{"formula": "SnGeSe2", "sg": "#160", "xc": "DFT-r2SCAN", "atomic volume [Å³ per atom]": 25.9}
{"formula": "CoNi2", "sg": "#62", "xc": "DFT-r2SCAN", "atomic volume [Å³ per atom]": 10.6}
{"formula": "Sr4Ga8Ge15", "sg": "R3", "case": "(3-2-12) surface", "xc": "r2SCAN+rVV10", "surface energy γ [J/m²]": 0.93}
{"formula": "SbBr4(211) surface", "sg": "#227", "xc": "r2SCAN+rVV10", "surface energy γ [J/m²]": 0.07}
{"formula": "CaScRuH6", "sg": "#216", "xc": "DFT-r2SCAN", "maximum atomic magnetic moment μ_max [Bohr magnetons]": 0.28, "saturation magnetization [T]": 0.08, "Fermi-level spin polarization magnitude [%]": 36, "ferromagnetic stabilization energy relative to the lowest competing magnetic order [meV per magnetic atom]": 4}
{"formula": "Hg2Zn3Se5", "sg": "#5", "xc": "r2SCAN+rVV10", "heat of formation [eV/atom]": -0.58}
{"formula": "GdYO2Te", "sg": "#107", "xc": "DFT-r2SCAN", "atomic volume [Å³ per atom]": 19.5}
{"formula": "NH4In4Br5", "sg": "#81", "xc": "r2SCAN+rVV10", "atomic volume [Å³ per atom]": 22.3}